At the vdW-DF-cx level, the barium lutetium oxide Ba3Lu4O9 [R32] (remark: doubtful: it includes the strain energy of another functional's geometry) shows a formation energy of -3.56 eV per atom.
At the PBEsol level, NbTiMo4 [P3m1] shows a shear modulus (Hill average) of 82.63 GPa, a Young's modulus (Hill average) of 221.7 GPa, an elastic constant C11 of 331.1 GPa, an elastic constant C12 of 175.6 GPa, an elastic constant C13 of 189.5 GPa and an elastic constant C33 of 330.5 GPa.
At the DD-RSH-CAM level, the strontium actinium gallium oxide SrAcGaO4 [I4mm] shows a computed smallest direct gap of 6.368 eV.
According to PBEsol, SiC [Pnnm] (6 GPa) has a lowest optical phonon at the zone centre (negative if imaginary) of 182.8 cm⁻¹.
At the PET-MAD-S 1.6 (machine-learned potential) level, Rb2Au6Se3S [Cm] shows a formation energy of -0.50 eV per atom.
At the PBEsol level, YSF [Pnma] shows a lowest optical phonon at the zone centre (negative if imaginary) of 67.33 cm⁻¹, a mean lattice thermal conductivity at 300 K of 6.598 W/(m K) and a mean lattice thermal conductivity at 300 K with a single isotope of each element of 6.607 W/(m K).
According to r2SCAN, the calcium rhodium nickel boride Ca2Rh3Ni2B4 [Fmmm] has a density of 6.486 g/cm³, a mean distance to the nearest neighbour of 2.195 Å, a lattice constant a of 5.387 Å, a lattice constant b of 9.787 Å, a lattice constant c of 10.67 Å and a mean distance from the Ni site to its 4 nearest neighbours of 2.011 Å.
At the WC level, the yttrium copper telluride YCu5Te [P4/mmm] (at the lattice parameters of YPd5Te) shows a density of states within about 0.2 eV of the Fermi level of 0.428 states/eV per atom.